DFT results

Q: What does r2SCAN meta-GGA give for Ga8Ir4B (#142)?
A: The electrons per atom (filled shells, Ir 5d) is 8.0, the band centre from the Fermi level (filled shells, Ir 5d) is -3.22 eV, the electrons per atom (filled shells, Ga 4s) is 1.0, the band centre from the Fermi level (filled shells, Ga 4s) is -7.20 eV, the electrons per atom (filled shells, Ga 4p) is 2.1 and the band centre from the Fermi level (filled shells, Ga 4p) is -4.23 eV.

Task: estimate the r2SCAN meta-GGA result for Au3Ca4Ge (#139) (remark: metallic, and in good metals electrons carry most of the heat).
Answer: bulk over shear modulus 2.18, longitudinal sound speed 3.46 km/s, transverse sound speed 1.84 km/s, mean sound speed 2.06 km/s, Debye temperature 214 K and minimum lattice thermal conductivity 0.48 W/(m K)

Task: estimate the r²SCAN + spin-orbit coupling result for InRuKH6 (#149).
Answer: valence spin splitting 190 meV and conduction spin splitting 13 meV

Task: estimate the r2SCAN meta-GGA result for Ir-193 Moessbauer spectrometry of double perovskite IrMgNd2O6.
Answer: isomer shift against Ir metal (Ir) -1.03 mm/s

Q: What does r2SCAN meta-GGA give for BaAu3Ge (P4/nmm)?
A: The electrons per atom (filled shells, Ge 4p) is 3.4 and the band centre from the Fermi level (filled shells, Ge 4p) is -3.67 eV.

Q: What does r2SCAN meta-GGA give for MgNi2-type Zn2Ta?
A: The width of hyperbolic range is 0.00 eV and the mean interband ε2 from 800 to 2500 nm is 45.

Task: estimate the r2SCAN meta-GGA result for Al5Ru (#140).
Answer: calculated band gap 0.0 eV

Task: estimate the r²SCAN+U result for ordered Mg0.5Zn0.5Ni2O4 (#12).
Answer: mean Bader basin volume (Mg) 4.6 Å³, mean Bader basin volume (Zn) 8.7 Å³, mean Bader basin volume (Ni) 7.7 Å³ and mean Bader basin volume (O) 12.1 Å³

Q: What does r²SCAN+rVV10 give for BaSrS2 (P4/mmm)?
A: The volume is 30 Å³ per atom.

Q: What does r²SCAN+rVV10 give for AgTlSbBr5 (#15)?
A: The volume is 32 Å³ per atom.

Q: What does r²SCAN+rVV10 give for Y2GeTe (R-3m) (remark: metallic, and in good metals electrons carry most of the heat)?
A: The bulk over shear modulus is 1.51, the longitudinal sound speed is 4.65 km/s, the transverse sound speed is 2.76 km/s, the mean sound speed is 3.06 km/s, the Debye temperature is 302 K and the minimum lattice thermal conductivity is 0.62 W/(m K).

Q: What does r2SCAN meta-GGA give for Sn2CuMgSr (#119)?
A: The unscreened plasma energy of free electrons is 4.18 eV, the least unscreened plasma energy over polarisations is 3.40 eV, the lowest plasmon is 12.42 eV, the sunlight absorbed by an opaque piece is 50 %, the daylight through a 10 nm film is 26 % and the width of hyperbolic range is 0.00 eV.

Task: estimate the r2SCAN meta-GGA result for Mo2YbKO8 (#60).
Answer: nearest neighbours (Mo–O) 1.72 Å, nearest neighbours (Yb–O) 2.26 Å and nearest neighbours (K–O) 2.70 Å

Q: What does r2SCAN meta-GGA give for GaZnMg (#187)?
A: The width of hyperbolic range is 0.25 eV and the mean interband ε2 from 800 to 2500 nm is 11.

Task: estimate the r2SCAN meta-GGA result for zinc oxide (ZnO) (#186).
Answer: gap slope with pressure 9.6 meV/GPa, calculated gap slope with log volume -1.45 eV, calculated least direct gap slope with log volume -1.45 eV and hydrostatic bulk modulus 150 GPa
In the lab, ZnO (4-coordinated) shows a bulk modulus of 142.6 GPa. In the lab, ZnO (wurtzite, P63mc) shows a pressure slope of the gap of 24.7 meV/GPa (6 K, A valence band).

Q: What does r2SCAN meta-GGA give for Co3Zr2Mg (#123) (remark: metallic, and in good metals electrons carry most of the heat)?
A: The bulk over shear modulus is 1.61, the longitudinal sound speed is 5.34 km/s, the transverse sound speed is 3.11 km/s, the mean sound speed is 3.45 km/s, the Debye temperature is 409 K and the minimum lattice thermal conductivity is 1.0 W/(m K).

Q: What does r²SCAN+rVV10 give for C9H10Br2O (P-1)?
A: The mean Bader charge (C) is 0.09 e, the mean Bader charge (H) is 0.06 e, the mean Bader charge (O) is -1.16 e and the mean Bader charge (Br) is -0.11 e.

Task: estimate the r2SCAN meta-GGA result for InCa2Ge (#38).
Answer: shear modulus 32.7 GPa, Young's modulus 78.3 GPa, Poisson ratio 0.20, density 3.99 g/cm³, hydrostatic bulk modulus 43.0 GPa and universal anisotropy index 0.20

Q: What does r²SCAN+U give for RuNiSr2O6 (#225)?
A: The bulk modulus is 154 GPa.

Task: estimate the r2SCAN meta-GGA result for CuTiZr2 (#123).
Answer: mean Bader basin volume (Zr) 19.8 Å³, mean Bader basin volume (Ti) 16.2 Å³ and mean Bader basin volume (Cu) 19.0 Å³

Task: estimate the r²SCAN+rVV10 result for NpOCl (#166).
Answer: net moment 0.0 μB per atom

Q: What does r2SCAN meta-GGA give for Ba3La (P-6m2)?
A: The log moment slope with log volume is 0.79 and the hydrostatic bulk modulus is 10.2 GPa.

Q: What does HSE06 hybrid DFT give for IrHgBi2O8 (#65)?
A: The calculated band gap is 0.0 eV.

Q: What does HSE06 hybrid DFT give for TaInBa4O8 (#65)?
A: The calculated least direct gap is 4.99 eV, the calculated band gap with spin-orbit coupling is 4.86 eV and the calculated least direct gap with spin-orbit coupling is 4.99 eV.